First-principles data

r2SCAN gives GeSiO₄ (P3₁21, no. 152) (at a temperature of 300 K) a lattice thermal conductivity along the a axis of 4.4 W m⁻¹ K⁻¹, a lattice thermal conductivity κ_l in the b direction of 4.4 W m⁻¹ K⁻¹ and a κ_ph ∥ c of 9.1 W m⁻¹ K⁻¹. r2SCAN+U predicts that Ni₂PdTiO₆ (R3, no. 146) (at a temperature of 300 K) has a κ_L of 15 W m⁻¹ K⁻¹, a κ_lat without phonon-isotope scattering of 15 W m⁻¹ K⁻¹, a phonon thermal conductivity for a grain size of 100 nm of 8.1 W m⁻¹ K⁻¹, a lattice thermal diffusivity of 4.8 mm²/s, a volumetric heat capacity at constant volume of 3.11 MJ/(m³ K) and an anharmonic phonon line width in % of frequency (heat-capacity-weighted average) of 1.5. r2SCAN predicts that Rb₂W₃O₉(TeO₃) (P31c, no. 159) (at a temperature of 300 K) has a κ_L of 1.2 W m⁻¹ K⁻¹, a κ_lat without phonon-isotope scattering of 1.2 W m⁻¹ K⁻¹, a phonon thermal conductivity for a grain size of 100 nm of 1.1 W m⁻¹ K⁻¹, a lattice thermal diffusivity of 0.59 mm²/s, a volumetric heat capacity at constant volume of 2.02 MJ/(m³ K) and an anharmonic phonon line width in % of frequency (heat-capacity-weighted average) of 3.0. r2SCAN+U gives Mn₆SbO₁₂ (R3̄, no. 148) (at a temperature of 300 K) (remark: metallic, and in good metals electrons carry most of the heat; the lattice part leaves out scattering by electrons, so may be too high) a lattice thermal conductivity along the a axis of 3.2 W m⁻¹ K⁻¹, a lattice thermal conductivity κ_l in the b direction of 3.2 W m⁻¹ K⁻¹ and a κ_ph ∥ c of 2.5 W m⁻¹ K⁻¹. r2SCAN+U gives Bi₃FeO₇ (P2₁, no. 4) (at a temperature of 600 K) a lattice thermal conductivity along the a axis of 1.2 W m⁻¹ K⁻¹, a lattice thermal conductivity κ_l in the b direction of 1.4 W m⁻¹ K⁻¹ and a κ_ph ∥ c of 1.1 W m⁻¹ K⁻¹. r2SCAN+rVV10 gives Al2Te2Se (Imm2) (at 600 K) a lattice thermal conductivity along the a axis of 4.1 W m⁻¹ K⁻¹, a lattice thermal conductivity κ_l in the b direction of 2.8 W m⁻¹ K⁻¹ and a κ_ph ∥ c of 2.0 W m⁻¹ K⁻¹. r2SCAN+rVV10 gives Cd₂Sn₂SbP₃ (C2, no. 5) (at a temperature of 600 K) a κ_L of 3.6 W m⁻¹ K⁻¹, a κ_lat without phonon-isotope scattering of 3.6 W m⁻¹ K⁻¹, a phonon thermal conductivity for a grain size of 100 nm of 1.9 W m⁻¹ K⁻¹, a lattice thermal diffusivity of 2.4 mm²/s, a volumetric heat capacity at constant volume of 1.49 MJ/(m³ K) and an anharmonic phonon line width in % of frequency (heat-capacity-weighted average) of 2.2. r2SCAN+rVV10 predicts that Ba5Bi3F (I4/mcm) (at 300 K) has a κ_L of 0.47 W m⁻¹ K⁻¹, a κ_lat without phonon-isotope scattering of 0.48 W m⁻¹ K⁻¹, a phonon thermal conductivity for a grain size of 100 nm of 0.41 W m⁻¹ K⁻¹, a lattice thermal diffusivity of 0.46 mm²/s, a volumetric heat capacity at constant volume of 1.04 MJ/(m³ K) and an anharmonic phonon line width in % of frequency (heat-capacity-weighted average) of 4.2. r2SCAN+rVV10 gives BaSrAs2 (P-62m) (at 300 K) a κ_L of 1.8 W m⁻¹ K⁻¹, a κ_lat without phonon-isotope scattering of 1.8 W m⁻¹ K⁻¹, a phonon thermal conductivity for a grain size of 100 nm of 1.3 W m⁻¹ K⁻¹, a lattice thermal diffusivity of 1.5 mm²/s, a volumetric heat capacity at constant volume of 1.21 MJ/(m³ K) and an anharmonic phonon line width in % of frequency (heat-capacity-weighted average) of 2.3. r2SCAN gives Hf₂NiRuSb₂ (I4̄2d, no. 122) (at a temperature of 300 K) a lattice thermal conductivity along the a axis of 12 W m⁻¹ K⁻¹, a lattice thermal conductivity κ_l in the b direction of 12 W m⁻¹ K⁻¹ and a κ_ph ∥ c of 11 W m⁻¹ K⁻¹. r2SCAN predicts that Sr₂PbZrO₆ (P2₁/c, no. 14) (at a temperature of 600 K) has a κ_L of 2.2 W m⁻¹ K⁻¹, a κ_lat without phonon-isotope scattering of 2.2 W m⁻¹ K⁻¹, a phonon thermal conductivity for a grain size of 100 nm of 1.8 W m⁻¹ K⁻¹, a lattice thermal diffusivity of 0.79 mm²/s, a volumetric heat capacity at constant volume of 2.76 MJ/(m³ K) and an anharmonic phonon line width in % of frequency (heat-capacity-weighted average) of 7.2. r2SCAN+U gives Mg2SnVO6 (P1) (at 600 K) a lattice thermal conductivity along the a axis of 4.8 W m⁻¹ K⁻¹, a lattice thermal conductivity κ_l in the b direction of 4.8 W m⁻¹ K⁻¹ and a κ_ph ∥ c of 4.7 W m⁻¹ K⁻¹.